First-principles data

When F_O in La3BiO in R-3m, No. 166 (1 out of 7) is calculated with DFT-PBEsol, the density of electronic states g(E) within roughly 0.4 eV on either side of the Fermi level is 1.063 states/eV per atom.